First-principles data

NbAu2 (Cmcm), (001) surface, 12.0 Å film by LDA (remark: doubtful: it includes the strain energy of another functional's geometry) => surface energy σ 1.57 J m-2
LaCu2Ag2Si2 (P2/m, no. 10) by PET-OMAD-S (machine-learned potential) => atomic volume 16.7 Å^3/atom